Simulation summary

| Formula | Symmetry | System | Method | Wad on Ag(001) (MLIP energies and geometry, not DFT-relaxed) [J/m²] | Wetting ratio with Ag(001) from a machine-learned potential (structure relaxed with that potential, not with DFT) | ML-potential excess energy per unit area of the interface with Ag(001) (relaxed with the same potential only, not with DFT) [J/m²] |
|---|---|---|---|---|---|---|
| rhombohedral Cu2Mg3S4 | R-3m | partner: Ag(001), face: (0 0 1) | a learned potential, on a structure that it relaxed and DFT didn't | 1.21 | 0.46 | 0.87 |